DFT results

optB86b-vdW gives NaLi5MgTe4 in C2/c a total magnetic moment per atom of 0.0 μB/atom.
HSE06+D3 gives LiCu2SbS4 in I-4 a total magnetic moment per atom of 0.0 μB/atom.
r²SCAN gives Rh2ZrY in #38 a total magnetic moment per atom of 0.0 μB/atom.
r2SCAN+rVV10 predicts that K2NaZn4InF12 in Imm2 has a total magnetic moment per atom of 0.0 μB/atom.
r2SCAN+rVV10 gives Al3BN4 in Cm a total magnetic moment per atom of 0.0 μB/atom.
r²SCAN gives Al7MgAg8O16 in #166 (remark: the magnetic order is undecided) a total magnetic moment per atom of 0.0 μB/atom.
r²SCAN gives Sr5Ga2Ge in I4/mcm (remark: the magnetic order is undecided) a total magnetic moment per atom of 0.2 μB/atom.
PBEsol predicts that Ti4O5 in #87 has a total magnetic moment per atom of 0.0 μB/atom.
r²SCAN gives ZrTiGe in P4/nmm a total magnetic moment per atom of 0.0 μB/atom.
r2SCAN+rVV10 predicts that Sn4Se7 in #148 has a total magnetic moment per atom of 0.0 μB/atom.
r2SCAN+rVV10 predicts that Li2Na3KSb2 in #166 has a total magnetic moment per atom of 0.0 μB/atom.
r²SCAN predicts that LaB3N4 in #190 has a total magnetic moment per atom of 0.0 μB/atom.
r²SCAN predicts that YBi3O6 in Im-3m has a total magnetic moment per atom of 0.0 μB/atom.
r²SCAN predicts that RuBa2O3 in #71 has a total magnetic moment per atom of 0.0 μB/atom.
r²SCAN gives Ga4As2O9 in #10 a total magnetic moment per atom of 0.0 μB/atom.
r²SCAN gives Ca4Y7Bi4NbS8 in P3m1 (remark: the magnetic order is undecided) a total magnetic moment per atom of 0.1 μB/atom.